| crystal | symmetry | system | functional | result |
|---|---|---|---|---|
| c-Na₃SbS₄ | - | +6.75% [001]/[110] shear strain | PBEsol | mean nearest-neighbour distance 2.547 Å; shortest bond length from Na to its first coordination sphere 2.856 Å; distance from sodium to the furthest atom in its first coordination sphere 3.002 Å |
| Ge₃Si₃N₈ | R3̄m | - | PBE | hole effective mass (harmonic mean over directions) 0.661 m₀ |